Computed values

- Ca$_2$CeP$_4$Zr in P2/m, #10: r²SCAN shortest Zr–P bond length 2.69 Å, shortest Ce–P bond length 2.80 Å, shortest Ca–P bond length 2.88 Å
- Br$_2$Cl$_3$Pu$_2$ in C2/m, #12: r2SCAN+rVV10 magnetic moment on the plutonium atom 5.13 Bohr magnetons
- S$_2$SeSnY$_4$ in P2/m, #10: HSE calculated band gap E$_g$ 0.00 eV
- Mg$_4$Rh$_2$Sr in P4$_2$/mnm, #136: r²SCAN Rh 4d PDOS per atom integrated over occupied states 9.1, DOS-weighted average of E − E$_F$ over occupied Rh 4d states -1.74 eV